| compound | space group | functional | result |
|---|---|---|---|
| FrSnP | P63mc | r2SCAN+rVV10 shifted to the HSE06 gap | zero-frequency electronic refractive index 3.10; optical dielectric constant 9.62; index of refraction n for 589 nm light 3.67; birefringence in the long-wavelength limit 0.099; 589 nm birefringence 0.728; E_onset (direct absorption, α = 1/μm) 0.80 eV |
| hexagonal DyO3H3 | - | r2SCAN shifted to the HSE06 gap | zero-frequency electronic refractive index 1.74; optical dielectric constant 3.02; index of refraction n for 589 nm light 1.75; birefringence in the long-wavelength limit 0.020; 589 nm birefringence 0.023; Abbe number Vd 61 |